Computed values

| Formula | Space group | System | Functional | Remark | Result |
|---|---|---|---|---|---|
| LiCdSeCl | No. 160 | - | GGA-PBEsol | - | elastic modulus C33 39.67 GPa; elastic modulus C44 7.91 GPa; Poisson's ratio from the Hill-averaged bulk and shear moduli 0.350; longitudinal sound velocity vl (polycrystalline) 3.422 km s⁻¹; vt (polycrystal) 1.643 km s⁻¹; elastic-constant Debye temperature TD 186.9 K |
| RbAuC₂ | No. 123 | ε_[001] = -1.5%, uniaxial | WC | - | atomic volume 25.3 A^3/atom |
| Ba5Bi2O2 | P4/mmm | - | WC | - | formation energy per atom -1.82 eV atom⁻¹ |
| YNi2GeAs | I4mm | - | PET-OMat-S (machine-learned potential) | without LO-TO splitting | highest Γ-point phonon frequency 256 cm^-1 |
| ZrCoNiZn | F-43m | +0.5% uniaxial strain along [111] | GGA-PBEsol | without LO-TO splitting | highest Γ-point phonon frequency 233 cm^-1 |
| MgCu₂InGaS₅ | No. 8 | - | GGA-PBEsol | doubtful: the gap is so narrow that the bands may be inverted | harmonic mean of the directional hole effective masses 0.301 m0 |
| KAl₂NbO₆ | No. 12 | - | vdW-DF3-opt1 | - | atomic volume 11.7 A^3/atom |
| ScCu₂GaO₄ | No. 164 | P = 12 GPa | r²SCAN | - | atomic volume 11.1 A^3/atom |
| SrSnSeO₆ | No. 149 | - | r²SCAN | doubtful | harmonic mean of the directional hole effective masses 4.740 m0 |
| tetragonal YNbO4 | I41/a | +2.4% biaxial strain in the (001) plane | r2SCAN-L | - | energy relative to the unstrained structure 12.93 meV atom⁻¹; direction-averaged in-plane stress σip (positive for tension) 7.085 GPa |
| AgAlC₄N₄ | No. 215 | - | DD-RSH-CAM | - | calculated E_gap 8.89 eV |
| K3Ca2F7 | I4/mmm | - | PBE0 | - | calculated min. direct gap 8.953 eV |
| ReRhCoSi | No. 216 | - | r²SCAN | - | min. optical phonon freq. at Γ (imag. as negative) 175.6 cm^-1 |
| LiZn₂GaCd | No. 119 | - | PET-MAD-S 1.6 (machine-learned potential) | - | atomic volume 19.1 A^3/atom |
| AlInGa₂As₃Sb | No. 38 | (001) plane strained biaxially by +1.5% | r²SCAN | - | min. optical phonon freq. at Γ (imag. as negative) 36.41 cm^-1 |
| CsTl₂NbSe₄ | No. 121 | - | HSE | - | calculated E_gap 2.89 eV |